When a (100) slab of Ba$_2$HfS$_2$Se$_2$ (I4/mmm) (slab thickness = 12.3 Å) is calculated with DFT-r2SCAN, the ionisation energy is 4.53 eV.
When a (100) slab of ZnP$_2$ (Pna2$_1$) (slab thickness = 13.8 Å) is calculated with DFT-HSE06, the ionisation energy is 5.37 eV.
When S1 Se1 Te1 Zn3(100) (#44) (d_slab = 6.1 Å) is calculated with DFT (LDA), the ionisation energy is 5.53 eV.
When the (10-10) surface of TeO3 (R-3c) (4.3 Å film) is calculated with DFT-r2SCAN (remark: doubtful: the cells may differ in a second way, such as a distortion that only some of them made, so their differences needn't come from the stated change), the ionisation energy is 9.32 eV.